disilicon dinitride oxide (Si2N2O) in Cmc2_1, Al atom occupying a Si lattice site, charge 0, spin 1/2, about C1 symmetry, nucleus: O with 2 Si at 1.61 to 1.64 Å, 2.72 Å from the atom with the most spin
functional: PBEsol on HSE06 geometries
isotropic ¹⁷O hyperfine constant A_iso: -1.84 MHz
uniaxial hyperfine constant b of the oxygen-17 nucleus (A∥ = a + 2b): -4.86 MHz
¹⁷O nuclear quadrupole coupling e²Qq/h: -5.00 MHz
N↑ − N↓ in the atom's Voronoi cell: 0.028 electrons

titanium monoaluminide (TiAl) in P4/mmm, freestanding nanowire (growth direction [001], diameter 0.63 nm), indices of the four-atom cell, 8 atoms per repeat, as Al4Ti4
functional: DFT-r2SCAN
remark: magnetic here, unlike the bulk, perhaps spuriously
largest local magnetic moment on any atom: 1.22 μB
lowest signed atom-resolved magnetic moment (positive along the largest moment): -0.04 μB
sum of local magnetic moments per 8-atom cell: 3.70 μB

hydroxylated α-Al2O3(0001) slab carrying 15.3 bridging OH groups per square nanometer of surface, Cl atom (in ClHf; bonded to Hf) of the adsorbed product of the step O-H* + (O)2HfCl2* → (O)3HfCl* + HCl (earlier: HfCl4 binds at O-H and loses Cl as HCl, then the grafted group loses Cl as HCl to another O-H), θ = 0.73 nm⁻²
functional: PBEsol ΔSCF on r²SCAN+rVV10 geometries
remark: not checked against measurements; the product may have lower forms
Cl 2p3/2 core-level shift with respect to Hf-bound Cl in gaseous HfCl4: -3.14 eV

an O vacancy with added N near the interface of amorphous HfO2 on amorphous InGa3Zn2O8, 0.1 Å into the amorphous HfO2 from interface 2
functional: TASK
remark: one site in one model; a metastable level in HSE06; the glass itself may hold the carrier; the same calculation in HSE06 missed its lab check
E(0/-1) − EV, with EV of amorphous InGa3Zn2O8: 0.45 eV

OH-terminated 4H-SiC(0001) (one OH per surface Si atom), N atom (in C5H9N2, which has no bond to the surface; bonded to 3 C; one of 2 alike) of reacted 1,3-dimethylimidazol-2-ylidene (turned into C5H9N2 (with H from the slab, with no bond to the surface)), θ = 1.02 nm⁻²
functional: r²SCAN ΔSCF on r²SCAN+rVV10 geometries
remark: not checked against measurements; an idealized termination; other products may be lower
initial-state part of the N 1s shift (relative to N bonded to 3 C in gaseous IMe): 2.76 eV

ion-pair production in the gas phase (e + CHF2I → CHF2⁺ + I⁻ + e)
functional: r²SCAN-D4//ωB97X-D3(BJ)
remark: not checked against measurements
thermochemical onset at 0 K: 7.97 eV

structurally distorted (100)-oriented cubic TaN with a bare surface, Cl atom (bonded to Ta of the surface; one of 4 alike) of reacted SiCl4 (split into Si (on N) and 4 × Cl (on Ta)), θ = 0.65 nm⁻²
functional: r²SCAN on r²SCAN+rVV10 geometries
remark: the thin slab distorts; the surface is metastable, as it has a lower form; other products may be lower
ground-state Bader charge of Cl: -0.65 e
Bader charge on Cl in the core-hole state, including the charge of the hole: -0.02 e
adsorbate Bader electron gain in the core-hole state (overstates charge transfer): 0.43

Y_Hf–V_O complex at the 180° (110) domain wall in orthorhombic Pca2_1 Hf0.5Zr0.5O2, with the tetragonal pattern reversed and the polar layers in register, cations ordered in planes that alternate along c, charge +1, defect at (0, 0, 0) and (0.25, -0.25, -0.25) of the non-polar parent's cell, 3-fold O site, one defect per 74 Å² of wall, wall moving with oxygen crossing the cation plane
functional: PBEsol on r²SCAN+rVV10 geometries
remark: not checked against measurements; the defect changes its form as the wall passes; a layer can be half reversed, so the wall's places are only nominal; the wall slides freely from some places; depends on the cell's width; uncorrected for its images' field, which can attract the wall
overall activation energy for the domain wall to cross the defect, easier direction: 1.029 eV
overall barrier to wall passage through the defect, higher-barrier direction: 1.258 eV

the fcc Al(111) / 4 atomic planes of hcp Ru(0001) / fcc Al(111) junction, listed from the bottom up, strained by up to 3%, close-packed rows parallel, the two leads aligned
functional: LAK + Landauer transport
remark: the same calculation in r2SCAN missed its lab check on sharp joins of pure metals; an idealized interface
specific resistance: 1.45 fΩ m²
mean electron reflectance: 67.3 %
Landauer conductance per unit cross-sectional area: 0.4625 ×10¹⁵ S/m²

Nd-doped monoclinic HfO2 (P21/c) with Nd on 18.8% of cation sites and charge-compensating vacancies on 4.69% of O sites, zero external stress, random alloy modelled by one Hf26Nd6O61 SQS
functional: r²SCAN+rVV10
εr^S (static, mean): 18.5
lowest principal static dielectric constant at constant strain: 16.3
ε2^S (static, ε1^S ≤ ε2^S ≤ ε3^S, principal values): 18.6
largest principal static dielectric constant at fixed strain: 20.6

amorphous In-Zn oxide (In:Zn = 2:1), O atom (bonded to 3 In and 1 Zn; 3.73 Å from the defect) at interstitial H (charge +1; as a hydroxyl; nearest metals Zn at 2.7 Å, In at 2.7 Å, In at 2.9 Å, Zn at 3.0 Å and In at 3.2 Å)
functional: HSE06 on r²SCAN geometries
remark: such values missed their lab check; a learned potential made the glass; the sign means little, as η is near 1
¹⁷O QCC (C_Q): -2.41 MHz

cobalt metal (Co) in P6_3/mmc, P randomly substituted for Co, 12.0 for every 100 sites of the host lattice, starting from ferromagnetic order
functional: LDA on PBEsol geometries
DOS at EF: 1.0 states/(eV atom)